| compound | case | method | remark | base-10 logarithm of the unimolecular rate constant from the adsorbed state in s⁻¹ at 250 °C |
|---|---|---|---|---|
| OH-terminated amorphous SiO2 (4.1 OH nm⁻²) | reaction Ru(chd)(CO)3 → Ru(chd)(CO)2* + CO (Ru(chd)(CO)3 = tricarbonyl(1,3-cyclohexadiene)ruthenium) at a full inhibitor layer of butylphosphonic acid (bound by BuPO3H2 + OH* → PC4H10O3* + H2O; 3.4 per nm²), less one molecule per cell,, 1.45 nm² slab cell, gas phase at 10 Pa | transition-state theory on HSE06-D3(BJ)//r²SCAN+rVV10 | not checked against measurements; from a constrained structure, not a true saddle; one patch of a glass that a learned potential made; the slab has a lower form; with estimated vibrations | -7.7 |